First-principles data

r²SCAN+rVV10 gives La2InBi4 (space group P-4m2) (remark: metallic, and in good metals electrons carry most of the heat) a bulk over shear modulus of 1.94, a longitudinal sound speed of 3.08 km/s, a transverse sound speed of 1.70 km/s, a mean sound speed of 1.90 km/s, a Debye temperature of 177 K and a minimum lattice thermal conductivity of 0.35 W/(m K). DFT-r2SCAN gives Dy2ReB6 (space group Pbam, orthorhombic) a permittivity at 633 nm (ε1) of 10 and a permittivity at 633 nm (ε2) of 12. DFT-r2SCAN gives BaPd2F6 (space group I4/mmm, tetragonal) a bulk modulus of 76 GPa. r²SCAN+rVV10 predicts that Rb2KScBr6 (space group C2/m, monoclinic) has a calculated band gap of 3.8 eV. DFT-HSE06 predicts that Sr3Y2PuN6 (space group C2/m, monoclinic) has a calculated band gap of 1.4 eV. DFT-r2SCAN predicts that K4IrO4 (space group C2/m) has a net moment of 0.0 μB/atom. r²SCAN+U predicts that CrV5O12 (space group C2, monoclinic) has an electrons per atom (filled shells, Cr 3d) of 4.0, a band centre from the valence band top (filled shells, Cr 3d) of -3.05 eV, an electrons per atom (filled shells, V 3d) of 3.0, a band centre from the valence band top (filled shells, V 3d) of -4.00 eV, an electrons per atom (filled shells, O 2p) of 4.8 and a band centre from the valence band top (filled shells, O 2p) of -4.13 eV. DFT-r2SCAN predicts that Ce2OsN3 (space group Immm, orthorhombic) has an electrons per atom (filled shells, Ce 5d) of 1.7, a band centre from the Fermi level (filled shells, Ce 5d) of -3.63 eV, an electrons per atom (filled shells, Ce 4f) of 1.0, a band centre from the Fermi level (filled shells, Ce 4f) of -1.46 eV, an electrons per atom (filled shells, Os 5d) of 6.1 and a band centre from the Fermi level (filled shells, Os 5d) of -3.37 eV. r²SCAN+rVV10 predicts that Ca(SH)I (space group P63mc) has a field gradient Vzz (I) of -1.23 ×10²¹ V/m², a field gradient's asymmetry (I) of 0.00, a quadrupole coupling size (I) of 20.4 MHz and a highest NQR line (I) of 6.13 MHz. r²SCAN+U predicts that BaCu2(PO4)2 (space group P-1, triclinic) has an energy above hull of 1 meV/atom and a density of 4.70 g/cm³. r²SCAN+rVV10 gives C4H14MgN2O10P2 (space group P21, monoclinic) a mean Bader charge (N) of -1.15 e, a mean Bader charge (H) of 0.25 e, a mean Bader charge (Mg) of 1.78 e, a mean Bader charge (C) of 1.04 e, a mean Bader charge (P) of 3.66 e and a mean Bader charge (O) of -1.45 e. DFT-r2SCAN predicts that La2Mg4IrPd (space group Amm2, orthorhombic) has a reflectance (450 nm) of 53 %, a reflectance (550 nm) of 56 %, a reflectance (633 nm) of 57 % and a reflectance (650 nm) of 57 %.